formula & theory & remark & result & experiment \\
\hline
Y on top of GaAs(110) & r2SCAN with HSE06 band edges & this method failed a lab check: a barrier's change between two contacts on one III–V crystal; this method failed a lab check: a barrier's change between two nitrides or other such compounds on Si or Ge & electron barrier height 0.64 eV; hole barrier height 0.59 eV & Y on GaAs: Schottky barrier for electrons = 0.71 eV (film, 1e+16 carriers per cm³, MOCVD-grown GaAs, metal deposited in UHV, I-V) \\
Cu(001) on Nb2O5(110) (B-type pentoxide structure) & r2SCAN+rVV10 & - & vertical distance across the interface 2.02 Å & - \\